Simulation summary

HgCdSe2 (space group Pmn21), (010) surface, ending in CdSe over CdSe, from the bulk band edges by r²SCAN+rVV10 -> ionization energy 5.78 eV
4H-SiC, C-on-Si antisite adjacent to N in an interstitial position by hybrid DFT (HSE06) (remark: C_Si–N_i(+2) can rearrange into a lower defect; the host may rearrange around C_Si–N_i(+2); C_Si–N_i can rearrange into a lower defect) -> total spin moment for q = +2 1 μ_B